Calculated properties

At the RPBE on rescaled rev-vdW-DF2 geometries level, interstitially dissolved oxygen just under the stepped (10$\bar{1}$5) face of ruthenium (O: 1.0 at./nm², strongest-binding site 2.15–4.3 Å deep) (remark: the same calculation in rev-vdW-DF2 missed its lab check on pure metals) shows an absorption energy E$_{abs}$ (O from gaseous H$_2$O minus H$_2$, negative values exothermic) of 3.64 eV and an energy relative to the O adatom of 4.19 eV.